Simulation summary

Formula; Case; Functional; Remark; Result
interstitial H near the interface of HfO2/SiO2 on Si(110); 1.8 Å into the amorphous SiO2 from interface 1, the upper (110) face of Si against SiO2, bonded to 1 O at charge +1, bonded to 1 Hf + 1 Si at charge -1; TASK; "one site in one model; one charge is only metastable; the H stays a proton, with its electrons on the stack's own atoms; its depth differs with its charge; the same calculation in HSE06 missed its lab check"; ε(0/-1) − E_VBM, Si -0.26 eV
N_Si + H near the SiO2/Si(001) interface (model 2); a-SiO2 side of interface 1, d = 0.8 Å; hybrid DFT (HSE06); "one site in one model; one charge is only metastable; includes a wider rearrangement of the stack; this method missed its lab check"; ε(-1/-2) − E_VBM, Si 1.18 eV
Si vacancy near the HfO2/Si(001) interface; 1.6 Å into the Si from interface 2, the lower (001) face of Si against HfO2, at a site bonded to 4 Si; DFT (r2SCAN); "one site in one model; the defect moves or rebonds away from this site; includes a wider rearrangement of the stack; not converged with the cell's size; the same calculation in HSE06 missed its lab check"; ε(+2/+1) − E_VBM, Si 0.13 eV